Calculated properties

HSE06 ΔSCF on r2SCAN+rVV10 geometries gives a surface Mg atom (bonded to 5 O, and to F of the adsorbate; 2.2 Å below the adsorbate-free surface's top heavy atom) beside reacted F2 (split into 2 × F (on Mg)) on clean MgO(100) (surface coverage 0.71 nm⁻²) (remark: its lab check passed, but had no case like this; its calibration, in a metal, may not carry over; other products may be lower) an EB(Mg 2p3/2) (adsorbate-free surface E_vac = 0, calibrated to one experimental line) of 53.29 eV.